Computed values

Within SCAN0, SbSe2 (C2/m) (starting from the C2 structure) is found to have a calculated band gap of 1.89 eV.